Crystal, Symmetry, Case, Functional, Cell volume per atom [Å³ per atom]
TlHgAs3O6, R3, -, HSE06, 19.9
SnGe4Si, Imm2, -, LDA+SOC, 23.9
Ga2ZnRh2Mg, P-3m1, -, r2SCAN, 14.4
B2PAs, P-4m2, 4 GPa, LDA, 12.0
BaCuGa, P-6m2, -, HSE06, 27.4
Zr2CN4, P-3m1, -, r2SCAN, 12.6
Al2In3P5, I-4m2, -, r2SCAN+D4, 23.3
NbMg3N3, Cmcm, -, LDA+SOC, 12.6
Al3Ga2N5, R3m, -, PET-OMat-S+D3(BJ) (machine-learned potential), 10.9
PbZnCs2Cl6, Fm-3m, -, r2SCAN50, 29.6
ZrHfB4, Immm, -, optB86b-vdW, 10.1
InSc3O, Pm-3m, -, r2SCAN, 17.4